HSE06 on r2SCAN+rVV10 geometries predicts that a Pca2_1 Hf0.5Zr0.5O2 (010) slab in vacuum (6 cation layers) (polar c axis, alternating Hf/Zr planes, 1 × (O → 2 F) per 27 Å² surface cell on each side) (remark: not checked against measurements; the k-mesh can miss a band edge) has an electron affinity (from the bulk band edge, mean of both faces) of 4.04 eV.

HSE06 on r2SCAN+rVV10 geometries predicts that polar o-HfO2 (101) (bulk Pmn2_1, free-standing slab, 6 cation layers) (indexing cell: 3.4 × 5.1 × 3.8 Å, positive face: added F⁻, negative face: F replacing O, coverage per face: 1 per 26 Å² cell) (remark: not checked against measurements; it may have no barrier to the lower form; only metastable; the k-mesh can miss a band edge) has an electron affinity (from the bulk band edge, polarization's positive face) of 2.30 eV and an electron affinity (from the bulk band edge, polarization's negative face) of 2.20 eV.

one-shot HSE06 on r2SCAN+rVV10 orbitals and geometries predicts that a free-standing (110) slab of monoclinic (P21/c) ZrO2 with 8 cation layers (adsorbate density 3 HCl/39 Å² on each face) (remark: not checked against measurements; sensitive to the arrangement of H; the k-mesh can miss a band edge) has an electron affinity (from the bulk band edge, mean of both faces) of 4.26 eV.